Simulation summary

## TiSi2(001) (Strukturbericht C54, clean surface), surface Ti atom (bonded to 7 Si, and to F of the adsorbate; level with the adsorbate-free surface's top heavy atom; one of 2 alike) beside reacted octafluorocyclobutane (split into F (on Ti), C4F5 (on Ti) and 2 × F (on Si and Ti)), at a coverage of 0.64/nm²
r2SCAN+rVV10 results
remark: the thin slab distorts; the surface is metastable, as it has a lower form; other products may be lower
shortest bond length Ti-Si: 2.60 Å
longest bond length Ti-Si: 2.86 Å
bond length Ti-F (to the adsorbate): 2.18 Å